DFT results

* ZrB2 (space group P6/mmm), (11-20) surface, AlB2-type structure, 15.8 Å slab, with a stepped cut in a cell of 5.49 × 7.10 Å, on one of the slab's two faces, for the Zr atom 1.51 Å below the outermost atom: r2SCAN meta-GGA QTAIM atomic charge 1.60 e, shortest zirconium-boron distance 2.473 angstrom
* iridium monosilicide(100) slab (space group Pnma, No. 62), MnP-type structure, axes b < a < c, 16.6 Å slab, with a stepped cut in a cell of 6.50 × 7.06 Å at 63°, on one of the slab's two faces, for the Ir atom 0.64 Å below the outermost atom: r2SCAN meta-GGA QTAIM atomic charge -1.14 e, shortest iridium-silicon distance 2.316 angstrom
* tantalum(III) nitride(111) slab (space group Fm-3m, No. 225), 17.8 Å slab, cut between atomic planes 1.27 Å apart, with Ta outermost on one side and N on the other, reconstructed in a cell of 3.11 × 5.38 Å, on the side cut with Ta outermost, for the Ta atom 0.96 Å below the outermost atom: r2SCAN meta-GGA (remark: in r2SCAN the structure is unstable, or nearly so, even before it's strained; may depend on the slab's thickness; the slab may have begun to change phase, so it may depend on the thickness; the clean faces are a reconstruction, which may need heat to form; the slab has begun to turn into another phase) QTAIM atomic charge 1.11 e, shortest tantalum-nitrogen distance 1.954 angstrom
* barium metastannate(110) slab (space group Pm-3m, No. 221), cubic perovskite structure, 17.5 Å slab, with a stepped cut in a cell of 5.84 × 8.27 Å, for the outermost O atom: r2SCAN meta-GGA (remark: may depend on the slab's thickness) QTAIM atomic charge -1.27 e, shortest oxygen-tin distance 1.942 angstrom
* LiF (space group Fm-3m), (111) surface, 16.1 Å slab, with a stepped cut in a cell of 5.64 × 5.64 Å at 60°, on one of the slab's two faces, for the F atom 1.68 Å below the outermost atom: r2SCAN meta-GGA (remark: a lower structure may be missing; may depend on the slab's thickness) QTAIM atomic charge -0.91 e, shortest fluorine-lithium distance 1.898 angstrom